Calculated properties

monoclinic NbSnS2Se2 [C2/m, #12], 2D slab, 2 monolayers; SCAN+rVV10; work function φ 5.63 eV
LaRu2NiGa4 [R-3m]; DFT (r2SCAN); lattice parameter along the a axis 4.197 Å; lattice constant c 26.62 Å; density 8.327 g/cm3; average distance from each atom to its closest neighbor 2.577 Å; smallest interatomic separation 2.465 Å
trigonal SrMgIrO6 (11-20) [P312, #149], 5.2 Å thick film; DFT (r2SCAN); average DOS within approximately ±0.2 eV of the Fermi level 0.425 states/eV per atom
1T-vanadium(IV) sulfide [P-3m1, #164], Sb on the S site (Sb(S)), substitution level 1/18; DFT-LDA (remark: doubtful); total magnetic moment per cell 3.371 μ_B